Simulation summary

Compound  Space group  Theory  Average DOS within approximately ±0.2 eV of the Fermi level [states/eV per atom]
TiCuAl  Immm  DFT-HSE06  0.629